First-principles data

the aqueous equilibrium [AsCl(OH)2] + Cl⁻ + H⁺ ⇌ [AsCl2(OH)] + H2O by LC-ωPBE-D3(BJ)/SMD//B3LYP-D4 with no outer waters and a literature proton hydration energy (remark: not checked against measurements, and ωB97M-V/SMD's mean absolute error on binding constants is 8.1 log units) => log_10 K (25 °C) 3.5
a-InGaZnO (In:Ga:Zn = 2:1:1), O atom (bonded to 1 In and 2 Ga; 3.85 Å from the defect) at an O vacancy holding two H (charge +2; as one H on metal and a hydroxyl; the missing O was bonded to 1 In, 1 Ga and 1 Zn; nearest metals Ga at 1.8 Å, Zn at 2.1 Å, In at 2.1 Å, Ga at 3.0 Å and Zn at 3.6 Å) by LAK on r2SCAN geometries (remark: such values missed their lab check; a learned potential made the glass; includes a lasting rearrangement of the glass) => ¹⁷O C_Q 4.16 MHz
amorphous Si3N4 with 4.3 NH2 and 4.3 NH per nm², Mo(CO)6 adsorbed on a full inhibitor layer of HCOOH (bound by HCOOH + NH2* → CHO2* + NH3; 4.3 per nm²), 1.16 nm² cell by r2SCAN+rVV10 (remark: not checked against measurements; one patch of a glass that a learned potential made; the slab has a lower form) => energy change on adsorption of the intact molecule (negative if bound) -0.56 eV
an O vacancy near the interface of amorphous HfO2 on amorphous In3GaZn2O8, 2.0 Å into the amorphous HfO2 from interface 1, total charge +1, reaction: H in the O vacancy → the vacancy + H on a nearby anion by HSE06 + transition-state theory with a kT/h prefactor (remark: one path at one site in one model; not checked against measurements) => base-10 logarithm of the zero-point-corrected forward rate in s⁻¹ at 125 °C -10.9, base-10 logarithm of the zero-point-corrected forward rate in s⁻¹ at 400 °C -0.9
a-InGaO (In:Ga = 1:5), Ga atom (bonded to 4 O; 3.89 Å from the defect) at an O vacancy holding one H (charge +1; as H on metal; the missing O was bonded to 3 Ga; nearest metals Ga at 2.0 Å, Ga at 2.2 Å, Ga at 2.7 Å, Ga at 3.0 Å and Ga at 3.3 Å) by r2SCAN (remark: not checked against measurements; a learned potential made the glass; includes a lasting rearrangement of the glass; without the cell's charged background, about 0.2 eV higher per unit of positive charge; with the core hole its sign may differ) => initial-state ΔBE(Ga 1s) vs. the Ga mean in the defect-free film 0.19 eV, Ga 1s binding energy shift in the initial-state approximation, relative to the same atom without the defect 0.11 eV
gas-phase abstraction Rh(C2H4)2(acac) + CH3 → Rh(CH3C(O)CHC(CH2)O)(C2H4)2 + CH4, acac: acetylacetonate by ωB97X-D3(BJ) => entropy change of the reaction at 298 K and 1 bar -6.9 J/(mol K), zero-point vibrational energy contribution to the heat of reaction 4.9 kJ mol⁻¹
isolated system of one neutral zirconium atom and one neutral indium atom, lowest-energy spin-unrestricted solution found by scalar-relativistic ωB97M-V (remark: unlike r2SCAN's) => net number of unpaired electrons at 2.6 Å 3
gaseous Fe(OH)(Me-amd)⁺, cation of: (N,N'-dimethylacetamidinato)(hydroxo)iron by ωB97M-V//ωB97X-D3(BJ) => multiplicity of the electronic ground state 6
wurtzite GaN co-doped with Mg (8.33% of cation sites) and Si (8.33% of cation sites), film orientation (0001), 0% biaxial strain, Ga₄₀Mg₄Si₄N₄₈ simulation cell, one quasi-random structure by r2SCAN+rVV10 => cell volume normalized per cation site 22.44 Å³, c-to-a ratio 1.628, average internal structural parameter u 0.3772, average in-plane normal stress, (σ1 + σ2)/2, tension positive 0.0 GPa
single Ru adatom on bare wurtzite ZnO(10-10) by r2SCAN+rVV10 (remark: this method missed its lab check on barriers; the adatom is metastable, as it's lower once it enters or rearranges the surface; it may sink or react before it hops; a lower route may have been missed; functionals disagree on its spin) => minimum activation energy for surface diffusion by hopping 0.284 eV
Si2N2O (Cmc21), C on N's site next to interstitial H, charge -1, spin 1/2, about C1 symmetry, nucleus: Si with 1 O at 1.63 Å, 2 N at 1.73 to 1.75 Å and 1 C at 1.77 Å, 2.65 Å from the atom with the most spin by PBEsol on HSE06 geometries (remark: this charge is never the stable one; the isotropic part lacks core polarization) => ²⁹Si a_iso 4.83 MHz, anisotropic part b of the silicon-29 hyperfine interaction (where A∥ = a + 2b) -2.64 MHz
c-boron nitride, Mo_B defect, defect charge +1, spin moment 2 μB, concentration 1·10²⁰ cm⁻³, neglecting scattering by free electrons and holes by r2SCAN + T-matrix and Boltzmann transport (remark: this method missed its lab check on dopants that give free carriers; leaves out scattering by the defect's spin or reorientation) => average defect scattering rate of 3 THz phonons from mass contrast alone 1.5 ns⁻¹, average defect scattering rate of 4 THz phonons from mass contrast alone 6.6 ns⁻¹, average defect scattering rate of 6 THz phonons from mass contrast alone 150 ns⁻¹, average defect scattering rate of 8 THz phonons from mass contrast alone 520 ns⁻¹, average defect scattering rate of 12 THz phonons from mass contrast alone 78 ns⁻¹, average defect scattering rate of 16 THz phonons from mass contrast alone 60 ns⁻¹
monoclinic hafnium oxide, Irᵢ defect, most favourable atomic arrangement for each defect charge by DD-r2SCAN (remark: not checked against measurements) => (+1/-1) defect level above the top of the valence band 4.78 eV, pressure coefficient of the (+1/-1) charge transition level with respect to the valence band edge -2 meV/GPa, linear pressure coefficient of E_CBM − ε(+1/-1) 10 meV/GPa
Mg_Si defect in a free-standing MoSi₂N₄ monolayer by dielectric-dependent range-separated hybrid r2SCAN (remark: an unsure charge correction; such values missed their lab check) => (-1/-2) defect level above the top of the valence band 1.58 eV, (-1/-2) defect level below the bottom of the conduction band 1.27 eV, ε(-1/-2) − E_vac -4.45 eV
bare W(110), ordered monolayer of the sulfonic acid C12H26O3S (R-SO3H → RSO3* + ½ H2, R = dodecyl), 3.54 molecules per nm², 1 per cell by r2SCAN+rVV10 on rev-vdW-DF2 geometries (remark: not checked against measurements) => average reaction energy per adsorbate (uncoated surface and gas as reference, negative = favourable) -3.51 eV, work function Φ of the uncoated substrate 5.02 eV
gas-phase reaction Ru(EtCp)Me(CO)2 + SiH4 → Ru(EtCp)H(CO)2 + SiH3Me by CCSD(T)//PBE0-D3(BJ) (remark: not checked against measurements; oxidative addition wasn't searched) => single-step enthalpy barrier at 298 K from separated reactants 226.1 kJ mol⁻¹
SiCl₂CH₃(a) → SiClCH₃(a) + Cl(a) on the Si-terminated (101̄2) face of TaSi₂ by optB88-vdW//rev-vdW-DF2 (remark: the same calculation in rev-vdW-DF2 missed its lab check) => ETS − EIS, with the adsorbed reactant as initial state 0.24 eV
gas-phase reaction Al2(C2H5)6 → 2 Al(C2H5)3 by rev-vdW-DF2//PBE0-D3(BJ) (remark: not checked against measurements) => ΔH_298 of dissociation 80.9 kJ mol⁻¹
tetragonal tin monoxide, F_O defect by r2SCAN+rVV10 => Q_Bader(F), q = +1 -0.83 e
the reaction CH3CH2CH2CH3* → CH3CH2CH2CH2* + H* on Mo/Si-terminated tetragonal MoSi2(110) by RPBE//rev-vdW-DF2 => transition-state energy relative to the gas-phase reactant 1.46 eV
the gas-phase dissociative ionization e⁻ + SiHFI → SiHI⁺ + F + 2 e⁻ by r2SCAN-D4//ωB97X-D3(BJ) (remark: not checked against measurements) => thermochemical reaction threshold ΔE(0 K) 13.83 eV
the gas-phase reaction [Cu(Me-amd)]2 → 2 Cu(Me-amd), Me-amd: N,N'-dimethylacetamidinato by a collision-limit estimate on ωB97M-V//PBE0-D3(BJ) (remark: not checked against measurements; unsure, as CCSD(T) disagrees) => log10 of an upper bound on the high-pressure rate constant in s⁻¹ at 200 °C -22.2, log10 of an upper bound on the high-pressure rate constant in s⁻¹ at 300 °C -14.6, log10 of an upper bound on the high-pressure rate constant in s⁻¹ at 400 °C -9.3
rutile-structured TiO₂, (111) film coherently strained to IrO₂, space group Cm, ideal rutile axes with a ≤ b, single domain, constant strain, T = 0 K by LDA (remark: the same calculation in r2SCAN+rVV10 missed its lab check; functionals disagree on whether it's polar; its symmetry isn't settled; r2SCAN+rVV10 missed a lab check of how strain shifts anatase's soft mode; undoped rutile TiO2 comes out much too soft) => induced polarization along the film normal at E = 1 MV/cm (softer bias polarity) 19.29 μC/cm2, energy-storage density W at 1 MV/cm normal to the film in the softer sense 8.54 J/cm³
F2 adsorbed on bare amorphous InGaZnO4, coverage 0.86 per nm², reacted: split into F (on Ga and Zn) and F (on Zn), 1 F-F bond opened by ωB97M-V//r2SCAN+rVV10 (remark: not checked against measurements; one small patch, and a learned potential made the glass; other products may be lower) => ΔE_ads, reactive, from the gas phase (exothermic < 0) -4.48 eV
N dopant at the O site of amorphous In-Ga-O with cation ratio In:Ga = 1:1, mean for 5 sites with 2 indium and 2 gallium next to the defect anion, Fermi level at the bottom of the conduction band, ½N₂ and ½O₂ as references by HSE06 (remark: a learned potential made the glass; not checked against measurements, and a related check on crystals missed) => defect formation energy, q = -1 3.75 eV
MoP (molybdenum phosphide) (P6̄m2), isolated [0001] nanowire with a diameter of 1.18 nm, made, 24 atoms/cell, cell formula Mo₁₂P₁₂, 300 K, I ∥ wire axis by RPBE on rescaled r2SCAN geometries (remark: not checked against measurements) => Sharvin conductance 10.8 G₀, ballistic Landauer conductance per cross-sectional area G/A 0.762 ×10¹⁵ S/m², per-area ballistic conductance ratio (G/A)/(G/A)_bulk 1.03, σ/σ_bulk (same constant τ) 0.638
CH₃NH adsorbed on the N-terminated (101̄1) surface of ε-TaN by rev-vdW-DF2 => shortest N–Ta bond length between adsorbate and surface 2.13 Å, d(C–H) in the adsorbate 1.10 Å, d(C–N) in the adsorbate 1.48 Å, d(N–H) in the adsorbate 1.03 Å
cleavage of CH₃NH* into CH₃* and NH* on MnP-type RhSi(011) terminated by Si (axis convention b < a < c) by harmonic transition-state theory on rev-vdW-DF2 (remark: this method missed its lab check on barriers) => log10 of the rate constant of the forward reaction in s⁻¹ at 200 °C -15.9, log10 of the rate constant of the forward reaction in s⁻¹ at 300 °C -11.0, log10 of the rate constant of the forward reaction in s⁻¹ at 400 °C -7.5, log10 of the backward rate constant in site⁻¹ s⁻¹ at 300 °C and unit coverages -7.1
organosilicate glass (SiCOH) with CH3/Si = 2/3 (Si₂₇C₁₈O₄₅H₅₄ model), reaction Si-CH3 + HF → Si-F + CH4 of one molecule with one Si-CH3 bond, minimum over the sampled bonds of this type by rev-vdW-DF2 on r2SCAN+rVV10 geometries (remark: barely checked against measurements; the glass is a bond-switching model; probably about 0.2 eV too low, to judge by coupled cluster on molecules) => relative TS energy ΔETS (w.r.t. the gas-phase reactant and guest-free glass) 1.29 eV
*CH₃CCHC → *CH₂CCHC + *H over Ru(101̄1) by harmonic transition-state theory on r2SCAN+rVV10//rev-vdW-DF2 (remark: the same calculation in rev-vdW-DF2 missed its lab check on barriers) => log10 of the rate constant of the forward reaction in s⁻¹ at 200 °C 9.2, log10 of the rate constant of the forward reaction in s⁻¹ at 300 °C 9.8, log10 of the rate constant of the forward reaction in s⁻¹ at 400 °C 10.2, log10 of the backward rate constant in site⁻¹ s⁻¹ at 300 °C and unit coverages 6.5
hydroxyl-covered (0001) face of alpha-Al₂O₃ with 15.3 bridged OH groups/nm², band of the Al-O stretch of OH bonded to two Al and Hf (mixed with the motion of the slab's own bonds; skeletal bend at Al bonded to six O; one mode per cell) at the reacting site before the step O-HfCl3* + H2O → O-HfCl2(OH)* + HCl (earlier: HfCl4 binds at O-H and loses Cl as HCl), cell area 1.4 nm² by r2SCAN+rVV10 (remark: such values missed their lab check in r2SCAN+rVV10; less sure, as it couples to atoms that were held) => ω_harm 631 cm⁻¹, harmonic wavenumber with deuterium substituted for hydrogen 597 cm⁻¹
decomposition of the BO adsorbate to B and O adatoms on molybdenum (110) by RPBE//rev-vdW-DF2 (remark: not checked against measurements) => reaction energy for separately adsorbed reactants and products -0.19 eV